Cs2NaNbOF5 (I4mm), -0.5% uniaxial strain along [110] / TM / computed band gap: 0.00 eV
Au₄Si (I4/m, No. 87) / BEEF-vdW / volume: 18.2 Å³/atom
CrCoCuCd (P4/nmm) / DFT-r2SCAN / density of states within about 0.2 eV of the Fermi level: 0.848 states/eV per atom / spin polarisation near the Fermi level: 44.57 % / largest spin moment on one atom: 2.929 μB
ZrS₂ (R3̄m, No. 166) / r2SCAN+D3(BJ) / lattice constant a: 3.674 Å / lattice constant c: 17.88 Å / density: 3.702 g/cm³ / mean distance to the nearest neighbour: 2.563 Å [experiment: ZrS2 (P-3m1): density 3.82 g/cm³ (pycnometry)]
rock-salt GaN, -0.75% (110) biaxial strain / DFT-r2SCAN / energy relative to the unstrained cell: 1.910 meV/atom / mean in-plane stress, positive in tension: -4.410 GPa
Ru₂RhNiAl₄ (P4mm, No. 99) / TM / density of states within about 0.2 eV of the Fermi level: 0.468 states/eV per atom
PtN₂ (Pa3̄, No. 205), -1.5% (111) biaxial strain / DFT (LDA) (remark: doubtful) / electron effective mass: 0.89 m_e
CrFePt₆ (P4/mmm, No. 123), +0.8% (110) biaxial strain / MACE-MPA-0 (machine-learned potential) / energy relative to the unstrained cell: 1.826 meV/atom / mean in-plane stress, positive in tension: 2.381 GPa